## amorphous SiO2 terminated with free OH groups at 1.4 per nm², etch step (*O)2SiF2 + HF(g) → (*O)SiF3 + *OH (HF breaking the Si-O back bond, with a neighbouring group of the surface as the proton's relay; once the site has reacted with 1 HF), site: Si, initial bonds: F 1.58 Å, F 1.58 Å, O 1.59 Å, O 1.60 Å, bond broken: 1.60 Å, cell area: 1.45 nm²
rev-vdW-DF2//r²SCAN+rVV10 results
remark: not checked against measurements; one patch of a glass that a learned potential made; one site of one small amorphous model; the surface is metastable, as it has a lower form
ΔE_ads prior to reaction (< 0 when bound): -0.43 eV
ΔE_rxn (separated reactants → product, best site found): -0.57 eV